Calculated properties

bare amorphous InGaZnO4, surface Zn atom (bonded to 3 O, and to N of the adsorbate; 1.4 Å below the adsorbate-free surface's top heavy atom) beside intact adsorbed Ta(NMe2)5, coverage 0.86 per nm² by r²SCAN on r²SCAN+rVV10 geometries (remark: one small patch, and a learned potential made the glass; partly dissociated, with a bond stretched by over 18%; at best metastable, as a reacted form is lower; a bond of the surface opens) → atoms-in-molecules (AIM) charge on Zn in the ground state 1.25 e, q_Bader(Zn) with the core hole (hole charge included) 1.82 e
wurtzite ZnO (P6_3mc), Se_O, q = +2 by r2SCAN → Bader charge on a single Zn atom at 5.0 Å from the defect centre 1.23 e